First-principles data

TcCsCl6 (space group R-3m)
functional: PET-MAD-S 1.6 (machine-learned potential)
enthalpy of formation: -1.2 eV atom⁻¹